Na2TeI6 (space group P-31m)
functional: rVV10
mean atomic volume: 39.0 Å³/atom